First-principles data

When RuNi3CuAl5 (P4mm) is calculated with SevenNet-0 (machine-learned potential), the C44 is 45.95 GPa, the ν_H is 0.402, the longitudinal wave velocity of the polycrystalline aggregate is 5.551 km s⁻¹, the polycrystalline transverse sound velocity is 2.245 km s⁻¹ and the θ_D from elastic constants is 324.3 K.